1. ZrNbS3Te [P3m1]: DFT (LDA) mean atomic volume 21 Å3/atom
2. PtCu₂O₄ [I4₁/a]: PET-MAD-S 1.6 (machine-learned potential) mean atomic volume 11 Å3/atom
3. Ga₂InBP₄ [Pm]: GFN1-xTB (tight binding) mean atomic volume 21 Å3/atom
4. ordered In₀.₅Ga₀.₅As₀.₅Sb₀.₅ [Pmm2]: r2SCAN+rVV10 mean atomic volume 28 Å3/atom